Computed values

Task: estimate the hybrid DFT (HSE06) result for As on N's site in wurtzite AlN (P63mc) (net spin 1 μB at charge +1 and 0 μB at charge 0) (remark: such values missed their lab check).
Answer: emission width at 0 K (electron capture at charge +1) 0.54 eV

Task: estimate the DFT (r2SCAN) result for interstitial Fe in monoclinic HfO2 (P21/c) (net spin 2 μB at charge 0 and 1 μB at charge -1) (remark: the host also self-traps holes; such values missed their lab check).
Answer: emission width at 0 K (hole capture at charge -1) 0.40 eV